Compound, Space group, System, Functional, Remark, Result
ordered PbSi0.25Ge0.75, Pmm2, -, r2SCAN, -, DOS within ~0.2 eV of EF 0.448 states/eV per atom
Ta2NbSn2, P4/mbm, -, r2SCAN, -, DOS within ~0.2 eV of EF 0.611 states/eV per atom
intermetallic VTaRh6, P4/mmm, -, HSE06, -, DOS within ~0.2 eV of EF 0.344 states/eV per atom
intermetallic RuRhGa2, P4/mmm, -, HSE06, -, DOS within ~0.2 eV of EF 0.209 states/eV per atom; average vF 9.811 10⁵ m/s; G_VRH 110.5 GPa; E_Hill 285.0 GPa; elastic tensor component C11 369.8 GPa; elastic tensor component C12 155.3 GPa
intermetallic La2YSc, Pmmm, -, rev-vdW-DF2, -, DOS within ~0.2 eV of EF 1.201 states/eV per atom; average vF 3.006 10⁵ m/s
Cu3AgIn, Cm, at 20 GPa, LDA, doubtful: it relaxed to a cell whose proportions differ from the given one's by over 8%, DOS within ~0.2 eV of EF 0.260 states/eV per atom
Hf3ZrN4, Pmm2, on the lattice of Hf3TiN4, rev-vdW-DF2, -, DOS within ~0.2 eV of EF 0.251 states/eV per atom
KGeO3, P4mm, fixed KSnO3 cell, r2SCAN, "doubtful: the average over energy may be far from the value at the Fermi level itself, and can even change the other way", DOS within ~0.2 eV of EF 1.740 states/eV per atom